Simulation summary

1. BiMoN3 in #40: DFT-PBEsol m_e* 0.39 m_e
2. Rb3SiTe3 in #12: DFT-r2SCAN m_e* 0.55 m_e
3. In3Al2P5 in #160, (11-20)-plane biaxial strain: -3%, cell clamped out of plane: optPBE-vdW m_e* 0.40 m_e
4. CsRbZnFeH6 in #156: DFT (LDA) m_e* 1.69 m_e
5. SiP2O6F2 in #147, (0001)-plane biaxial strain: +1.5%: rev-vdW-DF2 m_e* 0.56 m_e
6. CS2 in P42/mnm: DFT (LDA) m_e* 0.83 m_e
7. In2Al4P5Sb in #156: TASK m_e* 0.37 m_e
8. KPF6 in #148, +3.6% shear deformation between [0001] and [11-20]: DFT-r2SCAN m_e* 0.60 m_e